Simulation summary

Within r2SCAN meta-GGA, AuAl (P212121) is found to have a total magnetic moment per atom of 0.00 μB per atom. Within r2SCAN meta-GGA, tetragonal CrRuAl3 (No. 99) is found to have an E_f of -0.42 eV atom⁻¹. monoclinic Y4MnCoSi4 (No. 11) was studied in r2SCAN meta-GGA, where its E_f equals -0.77 eV atom⁻¹. Within r2SCAN meta-GGA, LiTiO2 (I41/amd) is found to have a V/N of 8.6 Å³ per atom. orthorhombic MgFeGa (No. 63) was studied in PET-OMat, harmonic, on a structure that the potential relaxed and DFT didn't, where its lowest zone-center optical phonon frequency (MLIP, imaginary shown as negative) equals 83 cm^-1, its ML-potential frequency of the top Gamma-point phonon excluding the LO shift equals 300 cm^-1, its MLIP-predicted frequency of the softest cell-doubling mode (negative for an unstable mode) equals 52 cm^-1, its most negative phonon frequency (MLIP, 0 if no imaginary modes) equals 0 cm^-1, its MLIP maximum phonon frequency equals 300 cm^-1 and its ⟨ω_ph⟩ (ML potential) equals 179 cm^-1. The (1 1 3) facet of tetragonal Ba2Fe3PdAs4 (No. 132) was studied in r2SCAN meta-GGA, where its surface formation energy equals 0.65 J m⁻². Within r2SCAN meta-GGA, Ruddlesden-Popper strontium orthotitanate is found to have a total magnetic moment per atom of 0.00 μB per atom. monoclinic Zn6Fe23O40 (No. 8) was studied in r2SCAN+U, where its total magnetic moment per atom equals 1.10 μB per atom.